DFT results

Q: What does r2SCAN give for hexagonal TaN (space group P6̄m2) (WC-type phase, hydrostatically compressed to 8 GPa, then stretched along [21̄1̄0], other stresses kept at their preload values, stress and strain measured from the preloaded state)?
A: The distance between the Ta-N neighbours that the load stretches most (at 26.2% tensile strain) is 2.402 Å and the distance between the Ta-N neighbours that the load stretches most (at 27.5% tensile strain) is 2.402 Å.